w-indium(III) nitride, (112̄0) face, 9.0 Å slab by r2SCAN0 -> theoretical direct band gap 1.980 eV [experiment: bulk InN (P63mc): band gap = 0.7 eV (300 K, direct)]
Pb2SeTe (P1), neutral Pb vacancy (site 6 of 6), 24-atom cell, from the pure elements by WC (remark: doubtful: it includes the strain energy of another functional's geometry) -> formation energy 2.2 eV
B₅P₃As₂ (Imm2, no. 44), S_P (site 2 of 2), 1 in every 9 substituted by WC -> theoretical largest gap near EF 0.908 eV, theoretical E_LUMO − E_HOMO 0.000 eV
KZnLaH6 (P3m1), neutral K vacancy, 54-atom cell, from the pure elements by PET-OMat-S+D3(BJ) (machine-learned potential) -> formation energy 1.5 eV